First-principles data

Calculations on an O atom (bonded to 2 In and 1 Ga; 2.49 Å from the defect) at interstitial H (charge -1; as H on metal; nearest metals In at 1.8 Å, In at 2.0 Å, In at 2.1 Å, Ga at 3.2 Å and In at 3.5 Å) in amorphous ternary oxide containing indium and gallium in a mole ratio of 2 to 1 with HSE06 on r²SCAN geometries (remark: such values missed their lab check; a learned potential made the glass; usually not the lowest form at this charge) yield a quadrupole coupling C_Q of ¹⁷O of 4.37 MHz.
With LAK on r²SCAN geometries, we obtain for an O atom (bonded to 1 Ga and 2 Zn; to 2 Ga and 2 Zn without the defect; 2.16 Å from the defect) at interstitial H (charge +1; as a hydroxyl; nearest metals Ga at 2.5 Å, Zn at 2.6 Å, Ga at 3.2 Å, Zn at 3.3 Å and Ga at 3.3 Å) in amorphous Ga-Zn oxide (Ga:Zn = 2:1) (remark: such values missed their lab check; a learned potential made the glass; includes a lasting rearrangement of the glass; the sign means little, as η is near 1) a quadrupole coupling C_Q of ¹⁷O of -2.98 MHz.
Calculations on an O atom (bonded to 4 In at 2.07 to 2.23 Å) in am-In2O3 (no defects, quench #6) with r²SCAN with semicore states (remark: such values missed their lab check; a learned potential made the glass) yield a quadrupole coupling C_Q of ¹⁷O of -3.14 MHz.
Calculations on an O atom (bonded to 1 Ga and 3 Zn; 3.62 Å from the defect) at an O vacancy with one H 2.3 Å away (charge -1; as H on metal; the missing O was bonded to 2 Ga and 1 Zn; the metals nearest to the vacant site are Ga at 1.6 Å, Ga at 1.8 Å, Zn at 2.5 Å, Zn at 2.9 Å and Zn at 3.3 Å) in amorphous ternary oxide containing gallium and zinc in a mole ratio of 1 to 5 with HSE06 on r²SCAN geometries (remark: such values missed their lab check; a learned potential made the glass; metals trap two of the electrons, and in HSE06 such forms are almost never as stable as charge +1) yield a quadrupole coupling C_Q of ¹⁷O of -1.33 MHz.
Calculations on an O atom (bonded to 3 In and 1 Zn; to 4 In and 1 Zn without the defect; 3.62 Å from the defect) at an O vacancy holding one H (charge -1; as H on metal; the missing O was bonded to 4 In; nearest metals In at 1.9 Å, In at 2.0 Å, In at 2.3 Å, In at 2.9 Å and Zn at 3.7 Å) in amorphous ternary oxide containing indium and zinc in a mole ratio of 5 to 1 with LAK on r²SCAN geometries (remark: such values missed their lab check; a learned potential made the glass; it may ionize in a larger cell; metals trap two of the electrons, and in HSE06 such forms are almost never as stable as charge +1) yield a quadrupole coupling C_Q of ¹⁷O of -1.28 MHz.
With HSE06 on r²SCAN geometries, we obtain for an O atom (bonded to 1 In, 1 Ga and 1 Zn; 2.67 Å from the defect) at an O vacancy holding one H (charge -1; as H on metal; the missing O was bonded to 3 Ga; nearest metals Ga at 1.6 Å, Ga at 1.7 Å, Ga at 2.1 Å, Ga at 3.4 Å and Ga at 3.5 Å) in amorphous oxide with a metal composition of In:Ga:Zn = 1:4:1 (remark: such values missed their lab check; a learned potential made the glass; metals trap two of the electrons, and in HSE06 such forms are almost never as stable as charge +1) a quadrupole coupling C_Q of ¹⁷O of 5.53 MHz.
Calculations on an O atom (bonded to 3 Ga; 2.50 Å from the defect) at interstitial H (charge -1; as H on metal; nearest metals Ga at 1.6 Å, Ga at 2.3 Å, Ga at 2.6 Å, Ga at 3.0 Å and Ga at 3.2 Å) in amorphous ternary oxide containing gallium and zinc in a mole ratio of 5 to 1 with HSE06 on r²SCAN geometries (remark: such values missed their lab check; a learned potential made the glass; usually not the lowest form at this charge) yield a quadrupole coupling C_Q of ¹⁷O of 6.23 MHz.
Calculations on an O atom (bonded to 4 Zn; 3.37 Å from the defect) at an O vacancy (charge 0; the missing O was bonded to 1 In and 3 Zn; nearest metals Zn at 1.7 Å, Zn at 1.7 Å, Zn at 1.7 Å, In at 2.5 Å and In at 3.4 Å) in amorphous ternary oxide containing indium and zinc in a mole ratio of 1 to 5 with LAK on r²SCAN geometries (remark: such values missed their lab check; a learned potential made the glass) yield a quadrupole coupling C_Q of ¹⁷O of 1.70 MHz.
Calculations on an O atom (bonded to 2 In and 1 Ga; 3.68 Å from the defect) at interstitial H (charge +1; as a hydroxyl; nearest metals In at 2.4 Å, Ga at 2.4 Å, Ga at 2.5 Å, In at 2.6 Å and In at 3.8 Å) in amorphous ternary oxide containing indium and gallium in a mole ratio of 1 to 1 with LAK on r²SCAN geometries (remark: such values missed their lab check; a learned potential made the glass) yield a quadrupole coupling C_Q of ¹⁷O of 4.84 MHz.
With r²SCAN with semicore states, we obtain for an O atom (bonded to 2 In and 2 Zn at 1.97 to 2.31 Å) in amorphous oxide with a metal composition of In:Ga:Zn = 5:1:6 (no defects, quench #5) (remark: such values missed their lab check; a learned potential made the glass) a quadrupole coupling C_Q of ¹⁷O of -2.50 MHz.
With HSE06 on r²SCAN geometries, we obtain for an O atom (bonded to 2 In and 2 Zn; 3.91 Å from the defect) at an O vacancy holding one H (charge -1; as H on metal; the missing O was bonded to 1 In and 3 Zn; nearest metals Zn at 1.5 Å, Zn at 1.9 Å, In at 2.2 Å, Zn at 2.7 Å and Zn at 2.9 Å) in amorphous ternary oxide containing indium and zinc in a mole ratio of 1 to 3 (remark: such values missed their lab check; a learned potential made the glass; it may ionize in a larger cell; metals trap two of the electrons, and in HSE06 such forms are almost never as stable as charge +1) a quadrupole coupling C_Q of ¹⁷O of -2.31 MHz.
With LAK on r²SCAN geometries, we obtain for an O atom (bonded to 4 Zn; 3.17 Å from the defect) at an O vacancy (charge +2; the missing O was bonded to 1 In and 3 Zn; nearest metals Zn at 2.3 Å, In at 2.4 Å, Zn at 2.8 Å, Zn at 2.9 Å and Zn at 3.0 Å) in amorphous ternary oxide containing indium and zinc in a mole ratio of 1 to 2 (remark: such values missed their lab check; a learned potential made the glass) a quadrupole coupling C_Q of ¹⁷O of 4.67 MHz.
With LAK on r²SCAN geometries, we obtain for an O atom (bonded to 1 In, 1 Ga and 1 Zn; 2.82 Å from the defect) at an O vacancy holding one H (charge -1; as H on metal; the missing O was bonded to 1 In, 1 Ga and 2 Zn; nearest metals Zn at 1.9 Å, Zn at 2.0 Å, Ga at 2.0 Å, In at 2.2 Å and Zn at 2.8 Å) in amorphous In-Ga-Zn oxide (In:Ga:Zn = 1:3:6) (remark: such values missed their lab check; a learned potential made the glass; it may ionize in a larger cell; metals trap two of the electrons, and in HSE06 such forms are almost never as stable as charge +1) a quadrupole coupling C_Q of ¹⁷O of 2.77 MHz.
Calculations on an O atom (bonded to 2 Ga and 1 Zn; 3.35 Å from the defect) at an O vacancy holding one H (charge +1; as H on metal; the missing O was bonded to 2 Ga and 2 Zn; nearest metals Ga at 1.8 Å, Ga at 2.1 Å, Zn at 2.4 Å, Zn at 2.4 Å and Zn at 3.5 Å) in amorphous ternary oxide containing gallium and zinc in a mole ratio of 1 to 1 with r²SCAN (remark: such values missed their lab check; a learned potential made the glass) yield a quadrupole coupling C_Q of ¹⁷O of 2.26 MHz and a field-gradient asymmetry η of 0.67.
With LAK on r²SCAN geometries, we obtain for an O atom (bonded to 1 Ga and 2 Zn; to 1 In, 1 Ga and 2 Zn without the defect; 2.96 Å from the defect) at interstitial H (charge -1; as a hydroxyl; nearest metals Ga at 2.4 Å, Zn at 2.6 Å, In at 3.0 Å, Ga at 3.1 Å and Ga at 3.5 Å) in amorphous oxide with a metal composition of In:Ga:Zn = 1:2:1 (remark: such values missed their lab check; a learned potential made the glass; it may ionize in a larger cell; metals trap two of the electrons, and in HSE06 such forms are almost never as stable as charge +1; the sign means little, as η is near 1) a quadrupole coupling C_Q of ¹⁷O of 4.18 MHz.
Calculations on an O atom (bonded to 2 In and 1 Ga; 3.26 Å from the defect) at an O vacancy holding one H (charge -1; as H on metal; the missing O was bonded to 1 In and 2 Zn; nearest metals Zn at 1.8 Å, Zn at 2.0 Å, In at 2.1 Å, In at 3.3 Å and Ga at 3.4 Å) in amorphous oxide with a metal composition of In:Ga:Zn = 3:1:2 with LAK on r²SCAN geometries (remark: such values missed their lab check; a learned potential made the glass; it may ionize in a larger cell; metals trap two of the electrons, and in HSE06 such forms are almost never as stable as charge +1) yield a quadrupole coupling C_Q of ¹⁷O of 4.46 MHz.
Calculations on an O atom (bonded to 2 In and 2 Ga; 3.95 Å from the defect) at an O vacancy (charge 0; the missing O was bonded to 2 In and 2 Ga; nearest metals In at 1.8 Å, Ga at 2.1 Å, Ga at 2.1 Å, In at 2.6 Å and Ga at 3.3 Å) in amorphous ternary oxide containing indium and gallium in a mole ratio of 1 to 2 with r²SCAN (remark: such values missed their lab check; a learned potential made the glass) yield a quadrupole coupling C_Q of ¹⁷O of -1.65 MHz and a field-gradient asymmetry η of 0.32.
With LAK on r²SCAN geometries, we obtain for an O atom (bonded to 1 Ga and 2 Zn; to 2 Ga and 2 Zn without the defect; 3.58 Å from the defect) at interstitial H (charge +1; as a hydroxyl; nearest metals Ga at 2.4 Å, Zn at 2.5 Å, Ga at 3.2 Å, Ga at 3.3 Å and In at 3.4 Å) in amorphous InGaZnO4 cooled from the melt at 270 K/ps (remark: such values missed their lab check; a learned potential made the glass) a quadrupole coupling C_Q of ¹⁷O of -4.39 MHz.
Calculations on an O atom (bonded to 1 Ga and 2 Zn; 3.74 Å from the defect) at an O vacancy holding one H (charge +1; as H on metal; the missing O was bonded to 2 In and 1 Ga; nearest metals In at 1.9 Å, In at 2.1 Å, Ga at 2.7 Å, Ga at 3.1 Å and Ga at 3.4 Å) in amorphous In-Ga-Zn oxide (In:Ga:Zn = 3:2:1) with r²SCAN (remark: such values missed their lab check; a learned potential made the glass) yield a quadrupole coupling C_Q of ¹⁷O of 5.52 MHz and a field-gradient asymmetry η of 0.57.
Calculations on an O atom (bonded to 4 Zn; 3.35 Å from the defect) at interstitial H (charge +1; as a hydroxyl; nearest metals Ga at 2.4 Å, In at 2.5 Å, Zn at 2.6 Å, Zn at 2.7 Å and In at 3.2 Å) in amorphous oxide with a metal composition of In:Ga:Zn = 2:1:3 with HSE06 on r²SCAN geometries (remark: such values missed their lab check; a learned potential made the glass; includes a lasting rearrangement of the glass) yield a quadrupole coupling C_Q of ¹⁷O of 1.60 MHz.
Calculations on an O atom (bonded to 1 In and 2 Ga; 2.84 Å from the defect) at interstitial H (charge -1; as H on metal; nearest metals In at 1.8 Å, Ga at 1.9 Å, Ga at 2.7 Å, Ga at 3.2 Å and In at 3.2 Å) in amorphous oxide with a metal composition of In:Ga:Zn = 2:1:1 with r²SCAN (remark: such values missed their lab check; a learned potential made the glass; the structure isn't a minimum in HSE06; usually not the lowest form at this charge; includes a lasting rearrangement of the glass) yield a quadrupole coupling C_Q of ¹⁷O of 5.78 MHz and a field-gradient asymmetry η of 0.33.
Calculations on an O atom (bonded to 1 In, 1 Ga and 2 Zn; 3.41 Å from the defect) at interstitial H (charge +1; as a hydroxyl; nearest metals In at 2.6 Å, In at 2.7 Å, In at 2.8 Å, In at 2.9 Å and Ga at 3.1 Å) in amorphous oxide with a metal composition of In:Ga:Zn = 4:2:3 with r²SCAN (remark: such values missed their lab check; a learned potential made the glass) yield a quadrupole coupling C_Q of ¹⁷O of -1.76 MHz and a field-gradient asymmetry η of 0.27.
With r²SCAN, we obtain for an O atom (bonded to 1 In and 2 Zn; 3.71 Å from the defect) at an O vacancy (charge 0; the missing O was bonded to 3 In and 1 Zn; nearest metals In at 1.9 Å, In at 2.2 Å, Zn at 2.5 Å, In at 2.6 Å and Ga at 3.2 Å) in amorphous oxide with a metal composition of In:Ga:Zn = 4:1:1 (remark: such values missed their lab check; a learned potential made the glass) a quadrupole coupling C_Q of ¹⁷O of 4.59 MHz and a field-gradient asymmetry η of 0.26.
With r²SCAN, we obtain for an O atom (bonded to 1 In, 1 Ga and 2 Zn; 3.79 Å from the defect) at interstitial H (charge +1; as a hydroxyl; nearest metals Ga at 2.4 Å, Ga at 2.5 Å, Ga at 2.5 Å, Zn at 2.6 Å and In at 3.1 Å) in amorphous oxide with a metal composition of In:Ga:Zn = 1:3:2 (remark: such values missed their lab check; a learned potential made the glass) a quadrupole coupling C_Q of ¹⁷O of -1.78 MHz and a field-gradient asymmetry η of 0.71.
With r²SCAN, we obtain for an O atom (bonded to 2 In and 1 Ga; to 2 In and 2 Ga without the defect; 2.42 Å from the defect) at an O vacancy holding two H (charge +2; as one H on metal and a hydroxyl; the missing O was bonded to 3 Ga; nearest metals Ga at 1.9 Å, Ga at 2.2 Å, Ga at 2.3 Å, In at 3.5 Å and Ga at 3.7 Å) in amorphous ternary oxide containing indium and gallium in a mole ratio of 1 to 5 (remark: such values missed their lab check; a learned potential made the glass) a quadrupole coupling C_Q of ¹⁷O of -5.44 MHz and a field-gradient asymmetry η of 0.70.
Calculations on an O atom (bonded to 1 In and 3 Zn; 2.98 Å from the defect) at an O vacancy (charge +2; the missing O was bonded to 4 In; nearest metals In at 2.3 Å, In at 2.5 Å, In at 2.7 Å, In at 2.8 Å and Zn at 3.1 Å) in amorphous ternary oxide containing indium and zinc in a mole ratio of 1 to 1 with HSE06 on r²SCAN geometries (remark: such values missed their lab check; a learned potential made the glass; includes a lasting rearrangement of the glass) yield a quadrupole coupling C_Q of ¹⁷O of -2.35 MHz.
Calculations on an O atom (bonded to 2 In and 1 Zn; 3.49 Å from the defect) at an O vacancy holding one H (charge -1; as H on metal; the missing O was bonded to 2 In and 1 Ga; nearest metals Ga at 1.6 Å, In at 1.6 Å, In at 2.8 Å, Ga at 3.2 Å and Zn at 3.5 Å) in amorphous oxide with a metal composition of In:Ga:Zn = 2:1:2 with LAK on r²SCAN geometries (remark: such values missed their lab check; a learned potential made the glass; it may ionize in a larger cell; metals trap two of the electrons, and in HSE06 such forms are almost never as stable as charge +1) yield a quadrupole coupling C_Q of ¹⁷O of -2.01 MHz.
With LAK on r²SCAN geometries, we obtain for an O atom (bonded to 2 In, 1 Ga and 1 Zn at 1.83 to 2.22 Å) in amorphous oxide with a metal composition of In:Ga:Zn = 2:3:1 (no defects, quench #8) (remark: such values missed their lab check; a learned potential made the glass; the sign means little, as η is near 1) a quadrupole coupling C_Q of ¹⁷O of 2.33 MHz.
Calculations on an O atom (bonded to 2 Ga and 2 Zn at 1.88 to 2.15 Å) in amorphous ternary oxide containing gallium and zinc in a mole ratio of 1 to 2 (no defects, quench #7) with r²SCAN with semicore states (remark: such values missed their lab check; a learned potential made the glass) yield a quadrupole coupling C_Q of ¹⁷O of 3.71 MHz.
With HSE06 on r²SCAN geometries, we obtain for an O atom (bonded to 2 In and 1 Ga; 2.90 Å from the defect) at an O vacancy (charge 0; the missing O was bonded to 2 In and 1 Ga; nearest metals Ga at 1.5 Å, In at 1.6 Å, In at 2.3 Å, In at 3.2 Å and In at 3.5 Å) in amorphous oxide with a metal composition of In:Ga:Zn = 10:1:1 (remark: such values missed their lab check; a learned potential made the glass) a quadrupole coupling C_Q of ¹⁷O of 5.34 MHz.
Calculations on an O atom (bonded to 3 In and 1 Zn; 2.48 Å from the defect) at interstitial H (charge +1; as a hydroxyl; nearest metals Zn at 2.6 Å, In at 2.6 Å, In at 2.7 Å, In at 2.7 Å and In at 2.8 Å) in amorphous oxide with a metal composition of In:Ga:Zn = 5:1:3 with HSE06 on r²SCAN geometries (remark: such values missed their lab check; a learned potential made the glass; the sign means little, as η is near 1) yield a quadrupole coupling C_Q of ¹⁷O of 2.04 MHz.
Calculations on an O atom (bonded to 2 In and 2 Zn; to 2 In and 1 Zn without the defect; 3.54 Å from the defect) at interstitial H (charge +1; as a hydroxyl; nearest metals Zn at 2.4 Å, In at 2.6 Å, In at 2.8 Å, In at 2.8 Å and In at 3.4 Å) in amorphous ternary oxide containing indium and zinc in a mole ratio of 2 to 1 with HSE06 on r²SCAN geometries (remark: such values missed their lab check; a learned potential made the glass; includes a lasting rearrangement of the glass) yield a quadrupole coupling C_Q of ¹⁷O of 2.71 MHz.